- NaAlP2SeS5 (#1): r²SCAN+D3(BJ) atomic volume 21.3 Å3/atom
- MAX-phase Ta2GaC: HSEsol calculated energy gap 0.00 eV